Simulation summary

## the gas-phase reaction Al(N(CH3)2)2F → AlH(N(CH3)2)F + CH3NCH2
rev-vdW-DF2//PBE0-D3(BJ) results
remark: not checked against measurements
reaction enthalpy Δ_rH at T = 298 K: 150.5 kJ mol⁻¹

## C [Fd-3m], in uniaxial strain normal to (110), lateral lattice held
PBEsol results
true stress at 18% elongation: 113.0 GPa

## amorphous SiO2 with 4.1 OH per nm², etch step (*O)2Si(OH)2 + H2O(g) → (*O)Si(OH)3 + *OH (H2O breaking the Si-O back bond, with a neighbouring group of the surface as the proton's relay), at a site where one Si atom starts bonded to O at 1.60, O at 1.63, O at 1.64, O at 1.64 Å, 1.45 nm² cell
HSE06-D3(BJ)//r2SCAN+rVV10 results
remark: r2SCAN+rVV10 missed its lab check on barriers; a higher saddle may lie on the way; one patch of a glass that a learned potential made; one site of one small amorphous model; the surface is metastable, as it has a lower form
E_a from the adsorbed state: 2.36 eV
transition-state energy relative to the separated reactants: 1.71 eV
E_a,rev: 1.85 eV

## amorphous InGaZnO4 cooled from the melt at 270 K/ps, O atom (neighbours Zn at 2.00 Å (which has 4 O), In at 2.04 Å (5 O), Ga at 2.04 Å (5 O), In at 2.33 Å (5 O); 2.92 Å from the defect) at an O vacancy (charge 0; the missing O was bonded to 2 In and 2 Zn; nearest metals Zn at 1.7 Å, In at 1.9 Å, In at 2.1 Å, Zn at 2.6 Å and Zn at 3.2 Å), 1 eV broadening, energy scale calibrated to ZnO's measured peak
r2SCAN with half a core hole results
remark: such values missed their lab check; a learned potential made the glass
E_onset (O K-edge, σ = 0.25 Mb): 530.65 eV
O K-edge XAS intensity-weighted average energy (IWAE, 528–548 eV): 538.94 eV
location of the 1st of 4 maxima in the O K-edge absorption cross-section: 531.9 eV
E_peak (O K-edge XAS, 2nd of 4 peaks): 535.1 eV
oxygen K-edge NEXAFS peak position (3rd peak out of 4): 540.7 eV
4th peak energy in O K-XANES (of 4 peaks): 545.7 eV

## substitutional Ti_Hf defect at the (100) 180° domain wall of Pca2_1 Hf0.5Zr0.5O2, with the tetragonal pattern reversed and the polar layers in register, cations ordered in planes that alternate along c, charge 0, defect at (0, 0, 0) of the non-polar parent's cell, one defect per 51 Å² of wall
r2SCAN on r2SCAN+rVV10 geometries results
remark: not checked against measurements; the wall slides freely from some places; the wall is held partway through a step, so it depends on the defects' spacing
E_b to the domain wall (positive if attractive): 0.126 eV

## RuAl(110) (clean surface), S atom (in C2H5S; bonded to C, and to 2 Ru of the surface) of reacted EtSH (split into C2H5S (on Ru) and H (on Ru)), coverage 1.00 per nm²
r2SCAN on r2SCAN+rVV10 geometries results
remark: other products may be lower
ground-state Bader charge of S: -0.33 e
Bader charge on S in the core-hole state, including the charge of the hole: -0.35 e
ΔN_Bader of the adsorbate (core-hole state minus ground state, overestimates charge transfer): 0.81

## gas-phase reaction ReO3Me + H2O → ReO3(OH) + CH4
ωB97M-V//PBE0-D3(BJ) results
remark: not checked against measurements
reaction enthalpy ΔH_r at T = 298 K: -46.3 kJ mol⁻¹
reaction Gibbs free energy at 298 K and 1 bar: -47 kJ mol⁻¹
reaction Gibbs free energy at 500 K and 1 bar: -46 kJ mol⁻¹
reaction Gibbs free energy at 700 K and 1 bar: -46 kJ mol⁻¹

## monoclinic HfO2 [P21/c], Mg on Hf's site, charge -2, no free-carrier scattering, 1e20 defects/cm³, averaged over directions
r2SCAN + T-matrix and Boltzmann transport results
remark: this method missed its lab check on dopants that give free carriers; the defect's scattering is probably a little low; the host's anharmonic force constants fit less well than usual
lattice thermal conductivity κ_L at 300 K for a boundary mean free path of 20 nm: 4.75 W m-1 K-1
lattice thermal conductivity κ_L at 300 K for a boundary mean free path of 100 nm: 7.09 W m-1 K-1
lattice thermal conductivity κ_L at 300 K for a boundary mean free path of 1000 nm: 9.71 W m-1 K-1

## the reaction SiCl2F2* → SiCl2F* + F* on Si-terminated CoSi2(111)
rev-vdW-DF2 results
remark: this method missed its lab check
activation energy from the adsorbed reactant: 1.10 eV
transition-state energy referenced to the vapor-phase reactant: 0.78 eV

## reaction AlH3(N(CH3)3)* → AlH3* + N(CH3)3* on Al/Ni-terminated NiAl(110) precovered with 6.4 Cl per nm², 0.94 nm² cell
RPBE//rev-vdW-DF2 results
remark: the search may have missed a lower arrangement of the layer; only an estimate, as no saddle converged; the clean surface's value is doubtful
ΔE_a,app (covered − clean), with gas-phase reference states: 0.14 eV

## a-GaZnO (Ga:Zn = 2:1), O atom (bonded to 3 Ga; 2.88 Å from the defect) at an O vacancy holding one H (charge +1; as H on metal; the missing O was bonded to 3 Ga; nearest metals Ga at 1.8 Å, Ga at 2.0 Å, Ga at 2.3 Å, Ga at 3.3 Å and Zn at 3.4 Å)
LAK on r2SCAN geometries results
remark: such values missed their lab check; a learned potential made the glass
NQCC C_Q for ¹⁷O: 5.91 MHz

## β-Si3N4(0001) with NH2 and NH coverages of 6.0 and 6.0 nm⁻², band of the twist of CH2 bonded to C and N (3 modes per cell) at the reacting site after the step N-H* + Hf(NEtMe)4 → N-Hf(NEtMe)3* + HNEtMe, 1.5 nm² cell
r2SCAN+rVV10 results
remark: the product may have lower forms
relative weight of the specified vibration in the band: 66 %

## gas-phase dipolar dissociation e⁻ + Ga(NCO) → Ga⁺ + NCO⁻ + e⁻
ωB97M-V//ωB97X-D3(BJ) results
remark: not checked against measurements
thermodynamic threshold energy at 0 K: 7.03 eV

## rock salt AlN with Ca on 4.17% of the cation sites and Hf on 4.17% of the cation sites, stress-free, one quasi-random Al44Ca2Hf2N48 cell
HSE06 on r2SCAN+rVV10 geometries results
remark: this method missed its lab check
theoretical band-gap energy (counting any defect levels): 4.1 eV

## Ge(001)-(2×1):Cl surface, apart from the reacting sites, reaction GeH4(g) → GeH3* + H* (dissociative adsorption) at the two atoms of one dimer (bare Ge and bare Ge), 2.56 nm² cell
HSE06-D3(BJ)//r2SCAN+rVV10 with a ωB97M-V cluster correction results
remark: r2SCAN+rVV10 missed its lab check on barriers
E_a from the adsorbed state: 1.17 eV
transition-state energy relative to the separated reactants: 0.51 eV

## ScRh3 [Pm-3m, No. 221], r2SCAN structure
PBEsol + Boltzmann transport with a constant mean free path results
remark: not checked against measurements
transverse orbital magnetoresistance Δρ/ρ at Bλ = 100 T nm (averaged over three axes): 1.2 %
transverse orbital magnetoresistance Δρ/ρ at Bλ = 1000 T nm (averaged over three axes): 36 %
ordinary (orbital) longitudinal magnetoresistance averaged over three axes at a field–mean-free-path product of 100 T nm: 0.48 %
ordinary (orbital) longitudinal magnetoresistance averaged over three axes at a field–mean-free-path product of 1000 T nm: 6.1 %